Computed values

Compound, Space group, Case, Functional, Remark, Result
ReTl2Br6, "C2/m, No. 12", "free-standing 2D crystal, 2 layers", HSEsol, not the ground state, theoretical bandgap 2.1 eV
ZnRhMg, -, "film with its surfaces parallel to the (001) planes, about 14 Å thick (on the ordered crystal's own axes)", PBEsol, -, a 3.739 Å; mean nearest-neighbor separation 2.583 Å; vertical height h between the lowest and highest atoms 11.63 Å
V2Ta3C5, "I4/mmm, No. 139", -, PBEsol, -, theoretical bandgap 0.0 eV
Ag2KPSe4, "I-42m, No. 121", -, r²SCAN+rVV10, -, V/N 25 Å3/atom
Ti3O4, "I4/mmm, No. 139", "point defect N_O (4-fold site), 1 in 20", r²SCAN+D3(BJ)-ATM, -, substitutional energy 2.2 eV
FeMnTa2, "Fm-3m, No. 225", -, r²SCAN, -, V/N 14 Å3/atom
GaAl4P4As, Cm, -, HSE06, -, a 12.92 Å; lattice parameter b 3.896 Å; c-axis lattice parameter 9.543 Å; crystal density 2.991 g/cm³; mean nearest-neighbor separation 2.375 Å; β (conventional cell) 119.5 °
Ga2Ni5Si, "I4/mmm, No. 139", "point defect Si_Ni^{0} (next to 8 Ni and 4 Si), 32-atom cell", r²SCAN, -, mean radial shift ⟨Δr⟩ of the defect's first neighbours (negative if inward) -0.014 Å; largest host-atom relaxation distance 0.143 Å
Mn4ScP2(100), "P42/mnm, No. 136", 13.5 Å film, PBEsol, doubtful, surface energy γ 2.8 J/m²
Ca3ScNBiSb, C2/c, -, optB88-vdW, doubtful: it includes the strain energy of another functional's geometry, formation energy referenced to the Immm phases of Ca3ScNSb2 and Ca3ScNBi2 1.315 meV/atom
Rb2CaSn2Se4, C2/m, "(010) surface, 4.2 Å film", r²SCAN, -, mean nearest-neighbor separation 2.773 Å; vertical distance between the film's topmost and bottommost nuclei 3.828 Å; shortest interatomic contact 2.559 Å
Mg5Zn2In, Fmmm, "Cd substituting for In, 1 in 4", N12, doubtful: it includes the strain energy of another functional's geometry, substitutional energy 0.0 eV
Ba3Ga3Si2NbO14, "P321, No. 150", "point defect Al_Si, 1 in 4", r²SCAN+rVV10, -, theoretical widest DOS gap near the Fermi level EF 4.086 eV; theoretical energy separation between the highest filled and lowest empty states 0.000 eV
VY2AsO8, "I-4, No. 82", -, r²SCAN, -, V/N 12 Å3/atom
Zn6Cu2Mn(001), "C2/m, No. 12", 11.3 Å film, r²SCAN+rVV10, not the ground state, work function Φ 4.4 eV
Sc4O, "Cmce, No. 64", -, MACE-MPA-0 (machine-learned potential), -, lowest zone-centre optic mode frequency (negative when imaginary) 107.0 1/cm